Q: What does r2SCAN, with polar phonons by Feynman's polaron give for rhombohedral cesium lead fluoride?
A: The mass of the holes' large polaron is 2.111 mₑ.

Q: What does r2SCAN+rVV10 give for BaRaNaO [No. 35]?
A: The density is 3.62 g/cm³, the energy above competing phases is 47 meV/atom, the cohesive energy is 3.34 eV/atom and the states at Fermi level is 0.48 per eV per atom.

Q: What does r²SCAN give for Pb$_{3}$AuBa [No. 65]?
A: The density is 9.72 g/cm³, the energy above competing phases is 55 meV/atom, the cohesive energy is 3.20 eV/atom and the states at Fermi level is 0.42 per eV per atom.

Task: estimate the r2SCAN+rVV10 result for Zr5Ti9S28 [P2/m].
Answer: net moment 0.0 μB/atom

Task: estimate the PBEsol result for AlFe$_{4}$ [No. 166].
Answer: phonon-limited resistivity at 300 K along the best direction 19.12 μΩ cm, mean spin polarisation of a current that phonons alone scatter 48 %, size of the mean spin polarisation of a current that phonons alone scatter 48 % and largest spin polarisation along any direction of a current that phonons alone scatter 50 %

Task: estimate the r²SCAN result for Nb$_{2}$SiAs [No. 194].
Answer: net moment 0.0 μB/atom

Task: estimate the r²SCAN result for CaIrSn [P-62m].
Answer: calculated band gap 0.0 eV

Q: What does r²SCAN give for CdPtCa [No. 62]?
A: The width of the hyperbolic range of photon energy is 0.00 eV, the chroma C* is 2, the lightness L* is 78, the redness a* is 2, the yellowness b* is 2 and the least plasma energy over polarisations is 4.24 eV.